Calculations on antipolar orthorhombic (Pbca) ZrO2 doped with 6.25 cat.% Si (epitaxially strained to the (111) plane of the polar phase at -1% biaxial strain, in its own lowest-energy orientation, single Zr30Si2O64 SQS) with LDA (remark: not checked against measurements) yield an energy difference from the polar Pca2_1 film, E − E_film(Pca2_1) of 11.5 meV per formula unit.
Calculations on hexagonal CdPdLa (P-62m) (crystal structure from r2SCAN) with PBEsol + Boltzmann transport with a constant mean free path (remark: the same calculation in r2SCAN missed its lab check) yield a Hall carrier density at 295 K from the absolute value of the average Hall coefficient of 4.00 ×10²² cm⁻³ and a μH(295 K) per nm of mean free path of 0.877 cm2/V·s.
With optB88-vdW//rev-vdW-DF2, we obtain for the elementary step CCCCC* → CCCC* + C* on CoSi2(111) with Si termination (remark: not checked against measurements; the surface itself rearranges) an energy change of the surface reaction, each species adsorbed on its own of 1.10 eV.
Calculations on tetrakis(dimethylamido)titanium adsorbed on a full inhibitor layer of acetic acid (bound by AcOH + NH2* → C2H3O2* + NH3; 4.3 per nm²) on amorphous Si3N4 with 4.3×10¹⁴ cm⁻² NH2 and 4.3×10¹⁴ cm⁻² NH (cell footprint 1.16 nm², gas pressure set to 10 Pa) with transition-state theory on ωB97M-V//r²SCAN+rVV10 (remark: not checked against measurements; one patch of a glass that a learned potential made; the slab has a lower form; with estimated vibrations) yield a log10 θeq of the intact molecule at 250 °C, neglecting reactions of -6.2.
With r²SCAN+rVV10, we obtain for the band of the Si-H stretch of SiH bonded to three Si (one mode per cell) at the reacting site after the step Si-H* + HfBr4 → Si-HfBr3* + HBr on Si(100)-(2×1), with one H on each dimer atom (1.2 nm² cell) (remark: the product may have lower forms) a ⟨d⟩ of the stretching bonds of 1.489 Å and a Cartesian harmonic force constant k coupling the two atoms along their bond of 16.3 eV/Å².
Calculations on an isolated pair of neutral Y and Rh atoms (lowest electronic state found, relative to the separate atoms) with scalar-relativistic MP2 (remark: not checked against measurements) yield an interatomic potential at 1 Å of 182.0 eV, an interatomic potential at 1.1 Å of 108.2 eV, an interatomic potential at 1.2 Å of 63.63 eV and an interatomic potential at 1.3 Å of 36.03 eV.
Calculations on C-site I (I_{C}) in 4H-SiC (polytype 4H, site C_h, q = +3, carrier scattering excluded, direction-averaged) with HSE06 (partly with r²SCAN force constants) + T-matrix and Boltzmann transport (remark: the same calculation in r2SCAN missed its lab check on dopants that give free carriers; the defect's scattering is probably a little low; rough, as it's largely extrapolated to long waves; from a small supercell, whose images affect the defect strongly) yield a lattice thermal conductivity at 300 K for a defect concentration of 1 × 10²¹ cm⁻³ of 45.0 W/(m·K).
Calculations on F⁻ formation from gaseous TiF4(C2H4) by electron-induced ion-pair dissociation, leaving TiF3(C2H4)⁺ with ωB97M-V//ωB97X-D3(BJ) (remark: not checked against measurements) yield a thermochemical threshold at 0 K of 9.74 eV.